Calculated properties

HSE06 hybrid DFT predicts that monoclinic HfW$_2$ZrSi$_4$ in Pm (remark: doubtful: it includes the strain energy of another functional's geometry) has a formation energy from the elements of -0.47 eV per atom.

LAK gives orthorhombic CaAuLi in Imm2 (remark: doubtful: it includes the strain energy of another functional's geometry) a formation energy from the elements of -0.56 eV per atom.

GGA-PBEsol predicts that monoclinic YSbO$_4$ in P2$_1$/c has a formation energy from the elements of -2.41 eV per atom.

MACE-MPA-0 (machine-learned potential) predicts that Sn6STe5 in C2/m has a formation energy from the elements of -0.31 eV per atom.

r2SCAN+SOC predicts that In3Al4P4As3 in R3m (remark: doubtful: it includes the strain energy of another functional's geometry) has a formation energy from the elements of -0.53 eV per atom.

r2SCAN+SOC predicts that Fr2Ag3Cl5 in C2/m (remark: doubtful: it includes the strain energy of another functional's geometry) has a formation energy from the elements of -1.26 eV per atom.

HSE06 hybrid DFT gives rhombohedral CdMn$_2$SnO$_6$ in R3 a formation energy from the elements of -1.61 eV per atom.

GGA-PBEsol predicts that rhombohedral InAl$_4$P$_4$Sb in R3m has a formation energy from the elements of -0.37 eV per atom.

HSE06 hybrid DFT predicts that MgZr3Cu2NiAl2 in Amm2 has a formation energy from the elements of -0.40 eV per atom.

GGA-PBEsol predicts that tetragonal LaYH$_4$ in P4/mmm (1/1 superlattice) has a formation energy from the elements of -0.72 eV per atom.

GGA-PBEsol gives hexagonal MgZn$_2$Se$_3$ in P6$_3$mc a formation energy from the elements of -0.83 eV per atom.

HSE06 hybrid DFT gives Hf2RuRh in P4/mmm (remark: doubtful: it includes the strain energy of another functional's geometry) a formation energy from the elements of -0.99 eV per atom.

DFT-LDA gives orthorhombic Ru$_2$PtNi in Pmm2 (remark: doubtful: it includes the strain energy of another functional's geometry) a formation energy from the elements of 0.03 eV per atom.

DFT-LDA gives TiSeTe in P63mc a formation energy from the elements of -0.96 eV per atom.

HSE06 hybrid DFT predicts that triclinic InB$_3$AsPSb$_2$ in P1 has a formation energy from the elements of 0.22 eV per atom.

RPA@r2SCAN predicts that tetragonal Ti$_3$ReCo$_2$ in P4/mmm has a formation energy from the elements of -0.37 eV per atom.